sapphire (Al2O3), Rh interstitial defect, charge +1, spin 1, about S6 symmetry, nucleus: Al with 6 O at 1.83 to 2.06 Å, 2.84 Å from the atom with the most spin, mean of 6 alike
functional: DD-PBE0 on HSE06 geometries
²⁷Al nuclear quadrupole coupling constant (NQCC): 2.08 MHz
Voronoi atomic spin population ρ: -0.003 electrons